Computed values

Task: estimate the r2SCAN+rVV10 result for a top Zr atom (originally bonded to 6 F) carrying 4 tfac (the surface has 4 F fewer; tfac = trifluoroacetylacetonate) on β-ZrF$_4$ (100) surface (1.54 nm² cell) (remark: a state may be metastable; crowded by its periodic images).
Answer: Zr Bader charge 2.81 e, sum of the Bader charges of the ligands -2.50 e, outward movement of the Zr atom 1.64 Å, minimum bond length of the Zr atom to the surface 2.08 Å and remaining surface coordination of the Zr atom, ligands excluded 2